DFT results

Crystal & Space group & System & Theory & Result \\
\hline
ordered In$_{0.75}$Al$_{0.25}$As & P-43m & Ca-for-Al substitution ($\mathrm{Ca_{Al}}$), ordered alloy & r²SCAN+rVV10 & Bader charge of the Ca atom in charge state -1 1.42 e \\
clean AlN (10-10) & - & neutral Ca atom on Al's site, lateral cell area of 1.23 nm² & r²SCAN+rVV10 & Bader charge of the Ca atom in the sixth atomic layer 1.42 e \\
cubic Dy$_{2}$O$_{3}$ & - & Ca-for-Dy substitution ($\mathrm{Ca_{Dy}}$), at the 8a Wyckoff position with 6 O nearest neighbours, average distance 2.28 Å & r2SCAN meta-GGA & Bader charge of the Ca atom in charge state +1 1.59 e \\